First-principles data

When the WBO4 (011) surface (space group Amm2) is calculated with DFT-r2SCAN, the specific surface energy is 0.3 J/m2. When the (310) surface of Ti3Sb (space group Pm-3n) is calculated with DFT-r2SCAN, the specific surface energy is 1.7 J/m2. We ran r²SCAN+rVV10 on the Zn2LiCsTe3 (111) surface (space group P42/mmc) (remark: perhaps lowered by a distortion) and found that its specific surface energy is 0.3 J/m2. When the (130) surface of LaSc2Te4 (space group Cmcm) is calculated with r²SCAN+rVV10, the specific surface energy is 0.6 J/m2. When the SnBa2 (100) surface (space group C2/m) is calculated with DFT-r2SCAN, the specific surface energy is 0.4 J/m2. When the Nb3O7F (100) surface (space group Cmm2) is calculated with DFT-r2SCAN, the specific surface energy is 0.5 J/m2. When the ZnIr5NiLi3 (201) surface (space group Cm) (no spin) is calculated with DFT-PBEsol, the specific surface energy is 1.6 J/m2. When the Ir4Si5 (10-1) surface (space group P21/m) is calculated with DFT-r2SCAN, the specific surface energy is 1.9 J/m2. When the Tc3Mo2Nb (20-21) surface (space group P-3m1) is calculated with r²SCAN+rVV10, the specific surface energy is 3.3 J/m2. When the AgLi2 (30-31) surface (space group P6/mmm) is calculated with DFT-PBEsol, the specific surface energy is 0.7 J/m2. When the InRh5Ca3 (01-11) surface (space group P-3m1) is calculated with DFT-r2SCAN, the specific surface energy is 1.4 J/m2. We ran r²SCAN+rVV10 on the Bi2PtBa4 (101) surface (space group I-42d) (remark: may be polar) and found that its specific surface energy is 0.6 J/m2.